Computed values

| compound | symmetry | case | functional | remark | substitutional energy [eV] |
|---|---|---|---|---|---|
| CsRbLa2O4 | P-6m2 | Ba substituting for La, 1 in 8 | r²SCAN+D3(BJ) | doubtful: it includes the strain energy of another functional's geometry | 4.41 |
| Ca2PdZn4Si3 | P-4m2 | substitutional Cd on the Ca site, 1/8 substitution | WC | doubtful: it includes the strain energy of another functional's geometry | 2.46 |
| La2Ni3Ga2 | P2_1/m | substitutional In on the Ga site, 1/8 substitution | HSE06 | doubtful: it includes the strain energy of another functional's geometry | 0.49 |
| MgCd5SeTe5 | Pm | substitutional Br on the Se site, 1/4 substitution | LDA | doubtful: it includes the strain energy of another functional's geometry | 0.47 |
| Mg3CdTe4 | P-4m2 | substitutional Sb on the Te site (next to 2 Cd and 2 Mg), 1/16 substitution | PET-OMat-S (machine-learned potential) | - | 1.57 |
| HgZn2SSe2 | Imm2 | substitutional I on the Se site (next to 2 Hg and 2 Zn), 1/10 substitution | PBEsol | - | 0.89 |
| MgTi4S8 | R-3m | substitutional Cl on the S site (3-fold site), 1/32 substitution | PBEsol | - | -0.74 |
| ScAlN2 | Pmc2_1 | substitutional Ge on the Al site, 1/8 substitution | r2SCAN | doubtful: it includes the strain energy of another functional's geometry | 4.07 |
| KClF6 | R-3 | substitutional S on the Cl site, 1/4 substitution | LDA | doubtful: it includes the strain energy of another functional's geometry | -4.81 |
| Pt2Al3 | P-3m1 | V substituting for Pt, 1 in 18 | LDA | doubtful: it includes the strain energy of another functional's geometry | 3.95 |
| Ti4O5 | I4/m | substitutional In on the Ti site, 1/16 substitution | r2SCAN | - | 4.84 |
| CdZn6S7 | R3m | substitutional B on the Zn site (site 2 of 6), 1/18 substitution | PBEsol | - | 3.22 |
| Ta3Ru | Fm-3m | substitutional Fe on the Ru site, 1/8 substitution | PET-OMat-S (machine-learned potential) | - | 0.97 |
| Sr3Pt4Al4 | I-42m | substitutional Ge on the Al site, 1/12 substitution | mBEEF | doubtful: it includes the strain energy of another functional's geometry | 0.23 |
| Mg2CdHgTe4 | I-4 | substitutional P on the Te site, 1/16 substitution | r2SCAN | - | 1.84 |
| CaYCuSTe2 | Cmcm | substitutional Sr on the Ca site, 1/6 substitution | HSE06 | doubtful: it includes the strain energy of another functional's geometry | -0.40 |